With rev-vdW-DF2, we obtain for the reaction RuO(tmm)* → Ru(tmm)* + O* on Ru(0001) (tmm: trimethylenemethane) (remark: the saddle has no imaginary mode on a rigid slab) a d<sub>TS</sub>(Ru-O), breaking bond of 2.68 Å, a Q<sub>ads</sub>^TS (Bader, net) of -1.15 e and a zero-point energy contribution to the forward activation barrier of 0.02 eV.

Calculations on an In atom (bonded to 5 O; 3.96 Å from the defect) at interstitial H (charge -1; as H on metal; nearest metals Zn at 1.8 Å, In at 2.0 Å, In at 2.1 Å, Zn at 3.2 Å and In at 3.3 Å) in amorphous multicomponent oxide with In, Ga and Zn cations in a mole ratio of 10:1:1 with LAK on r2SCAN geometries (remark: such values missed their lab check, which had only other elements; a learned potential made the glass; usually not the lowest form at this charge) yield a QCC C_Q for In-115 of 233 MHz.

With rev-vdW-DF2, we obtain for SiH3(NEt2) adsorbed on bare TiN(100) (adsorbed as the whole molecule, 0.86 per square nanometre) a closest bonding distance of adsorbate Si to surface N of 1.76 Å.

With CCSD(T)//ωB97X-D3(BJ), we obtain for the gas-phase dissociative electron attachment e⁻ + SiH2MeCl → SiHMeCl⁻ + H (remark: not checked against measurements) a thermochemical threshold E<sub>th</sub>(0 K) of 2.29 eV.

Calculations on CaZn2 (P63/mmc) (r2SCAN structure) with LAK + Boltzmann transport with a constant relaxation time (remark: the same calculation in r2SCAN missed its lab check on Hall coefficients for a constant mean free path) yield an ordinary R<sub>H</sub> (B ∥ a, B → 0, 295 K) of 1.09 ×10⁻¹⁰ m³/C, an ordinary Hall coefficient R<sub>0</sub> in the low-field limit (T = 295 K, H ∥ c, negative for electrons) of 2.07 ×10⁻¹⁰ m³/C and an ordinary Hall coefficient R<sub>0</sub> in the weak-field limit at 295 K, averaged over directions (negative for electron-like carriers) of 1.42 ×10⁻¹⁰ m³/C.

With r2SCAN+rVV10, we obtain for perovskite CaTiO3 with 1 Sc for Ti and 1 F for O in 8 formula units (lowest arrangement found, stress-free, space group P1) (remark: not checked against measurements) a largest O displacement magnitude u<sub>max</sub> from ideal positions of 0.58 Å and a largest F displacement magnitude u<sub>max</sub> from ideal positions of 0.58 Å.

Calculations on an O atom (bonded to 1 In and 3 Zn at 1.87 to 2.24 Å) in low-density non-crystalline InGaZnO<sub>4</sub> (mass density 4.75 g/cm³) (melt-quench model no. 3, without defects) with r2SCAN meta-GGA (remark: such values missed their lab check; a learned potential made the glass) yield a C_Q(¹⁷O) of 3.96 MHz and an electric field gradient asymmetry parameter of 0.74.

With rev-vdW-DF2, we obtain for Mo–ligand bond scission on Mo(110) (Mo((CH<sub>3</sub>)<sub>3</sub>CN)2* → Mo((CH<sub>3</sub>)<sub>3</sub>CN)* + (CH<sub>3</sub>)<sub>3</sub>CN*) (remark: the saddle is mainly another motion than the bond's breaking) a d<sub>TS</sub>(Mo-C), breaking bond of 2.80 Å, a rigid-slab imaginary frequency at the first-order saddle point, given as a positive number of 53 1/cm, a Q<sub>ads</sub>^TS (Bader, net) of -1.52 e and a zero-point energy contribution to the forward activation barrier of -0.02 eV.

With r2SCAN+rVV10, we obtain for the reaction O-H* + SiH3(NiPr2) → O-SiH3* + HNiPr2 (first ligand exchange) on OH/H-terminated Ge(100)-(2×1), one of each per dimer, with all OH groups on the same side of the dimer row (lateral cell area of 1.28 nm²) (remark: not checked against measurements; the by-product is still bonded) a reaction energy ΔE, separated reactants → adsorbed products (before desorption) of -0.61 eV.

Calculations on an oxygen substitutional on phosphorus in zinc-blende aluminum phosphide (F-43m, no. 216) (charge state -1, off-center O, free-carrier scattering neglected, defect concentration 1×10²⁰ cm⁻³) with HSE06 (partly with r2SCAN force constants) + T-matrix and Boltzmann transport (remark: the same calculation in r2SCAN missed its lab check on dopants that give free carriers; the defect's scattering is probably a little low) yield a lattice thermal conductivity at room temperature with defect scattering from force-constant changes only of 45.8 W/(m K).

Calculations on the aqueous conversion of [Sn(NH3)2(OH)(H2O)]⁺ (distorted seesaw, singlet) to [Sn(NH3)2(OH)]⁺ (trigonal pyramidal, singlet) (balanced with H2O(l)) with LC-ωPBE-D3(BJ)/SMD//B3LYP-D4 with no outer waters (remark: not checked against measurements) yield a ΔG°(25 °C) of -10.0 kJ/mol.

Calculations on a vacancy of Pd in amorphous Pd78Cu6Si16 (mean over sites) with r2SCAN meta-GGA (remark: not checked against measurements; a learned potential made the glass; sites were chosen for an easy hop of the host's atom) yield a Pd vacancy formation energy, bulk palladium reference of 1.10 eV.

With LAK on r2SCAN geometries, we obtain for an In atom (neighbours O at 2.02, 2.02, 2.07 and 2.09 Å; nearest metal Ga at 3.37 Å; 5.76 Å from the defect) at interstitial H (charge 0; as a hydroxyl; nearest metals Ga at 2.1 Å, Ga at 2.4 Å, In at 2.7 Å, Ga at 2.7 Å and Ga at 3.3 Å) in amorphous In-Ga oxide (In:Ga = 1:5) (remark: a learned potential made the glass; this form is never the stable one in HSE06) an integrated s spin density within the atom's PAW sphere of 0.001 electrons, a p-electron spin moment of the atom within its PAW sphere of 0.000 electrons and a local d spin magnetization in the PAW sphere of 0.000 electrons.

With r2SCAN+rVV10, we obtain for the etch step F2(g) → F (on a further Si) + F (on its neighbour Si and a further Si), with the surface's Si-Si parted (the first reaction of F2 near the Si-Si back bond of (*Si)2SiF2; once the site has reacted with 1 F2) on Si(111) covered by 1 ML F (one per top Si atom) (A = 1.15 nm² per surface cell) (remark: not checked against measurements; an adsorbed atom starts beneath the surface) an adsorption energy E<sub>ads</sub> prior to reaction, with negative values for exothermic adsorption of -0.13 eV and a product energy with respect to the separated reactants of -5.72 eV.

Calculations on F solute at the CSL-matched Rh(111)‖Ti(0001) interface (1 solute per 1.00 nm², 16:13 surface unit cell match, twist angle 13.9°, Ti strain 1.6% and 1.6%) with DFT (PBEsol) (remark: not checked against measurements; an idealized interface, with no sites tried inside the Ti; a lower structure may exist) yield a segregation energy at the preferred site with respect to the substitutional position in bulk Rh (negative = exothermic) of -4.65 eV.

Calculations on the Cl⁻ + TaCl<sub>4</sub>(OH<sub>2</sub>)⁺ ion-pair channel of gas-phase TaCl<sub>5</sub>(OH<sub>2</sub>) under electron impact with B2GP-PLYP-D3(BJ)//ωB97X-D3(BJ) (remark: not checked against measurements) yield a thermochemical threshold E<sub>th</sub>(0 K) of 6.95 eV.